Simulation summary

With DFT (r2SCAN), we obtain for GeO8PbSiZr (space group I-4, No. 82) an energy of mixing ΔE_mix (reference states: Zr2GeSiO8 and Pb2GeSiO8, both in space group I-4) of -5.777 meV/atom.